orthorhombic silicon diarsenide, temperature: 300, bands: hse06, carriers: holes, doping: 19
functional: phonons at Γ and the response to a field (r²SCAN)
zero-frequency dielectric constant ε(0) given to AMSET: 9.4
effective phonon energy for polar optical scattering: 38 meV

GeSi2 (space group R-3, #148), temperature: 600, bands: hse06, carriers: electrons, doping: 21
functional: phonons at Γ and the response to a field (r²SCAN+rVV10)
zero-frequency dielectric constant ε(0) given to AMSET: 18.1
effective phonon energy for polar optical scattering: 24 meV